{"compound": "MoRh2Al", "space_group": "P4/mmm", "system": "(110) surface, 4.0 Å film", "method": "DFT (r2SCAN)", "density of states within about 0.2 eV of the Fermi level [states/eV per atom]": 1.043}